When monoclinic Sn4Au2PdCo (C2/m, #12) is calculated with r²SCAN, the cell volume per atom is 20 Å3/atom.
When tetragonal ZnPt5P (P4/mmm, #123) (at 2.5 GPa) is calculated with PET-OMAD-S (machine-learned potential), the cell volume per atom is 15 Å3/atom.
We ran r²SCAN on tetragonal SnMn8 (I4/mmm, #139) (+2% [001] uniaxial strain) and found that its cell volume per atom is 12 Å3/atom.
When LaAlS3 (R-3c) (-3% uniaxial strain along [1-100]) is calculated with PET-MAD-S 1.6 (machine-learned potential), the cell volume per atom is 20 Å3/atom.